DFT results

Au$_3$Pd (space group I4/mmm, tetragonal) was studied in r2SCAN meta-GGA, where its current spin polarisation (positive for majority spin) equals 0.00 %, its lowest Drude plasma frequency in any crystal direction equals 7.03 eV, its free-carrier plasma frequency along the direction where it is highest equals 7.32 eV, its product of bulk resistivity and electron mean free path equals 10.7 10⁻¹⁶ Ω m², its ρ × λ (best axis) equals 10.1 10⁻¹⁶ Ω m² and its ρλ along the worst axis equals 11.1 10⁻¹⁶ Ω m².
Within r2SCAN meta-GGA, TaSc$_2$C$_2$ (space group C2/c, monoclinic) is found to have an atomic volume of 15 Å³/atom.
Ta$_2$N (space group P$\bar{3}$m1, trigonal) was studied in r2SCAN meta-GGA, where its plasma energy ħω_p (r2SCAN) equals 6.33 eV, its r2SCAN resistivity of a square wire of width 8 nm at 300 K equals 21.4 uOhm cm, its ρ$_{ph}$(77 K) from Ziman's formula with r2SCAN equals 2.67 uOhm cm, its τ$_{Drude}$ (300 K, r2SCAN) equals 6.8 fs, its phonon-limited temperature coefficient of resistivity α (r2SCAN, 300 K) equals 0.391 % per K and its ρ$_{max}$/ρ$_{min}$ over crystal directions equals 1.76.
Within HSE06 hybrid DFT, GeMoO$_4$ (space group Cmmm, orthorhombic) is found to have a total magnetic moment per atom of 0.0 Bohr magnetons per atom.